First-principles data

CaAs2O6 (P-31m), F on O's site by the study of a defect in HSE06 (with r2SCAN's lattice and size correction) => HSE06 defect acceptor level above the VBM 4.42 eV, deepest defect energy level above the VBM or below the CBM, whichever is closer (DFT-HSE06) 1.36 eV, dopant donor level below the CBM (HSE06) 1.36 eV
monoclinic YSc3O6 (P2_1/m, No. 11) by DFT (r2SCAN) => theoretical density 4.61 g cm⁻³, formation energy with respect to competing phases 42 meV/atom, E_coh 7.15 eV/atom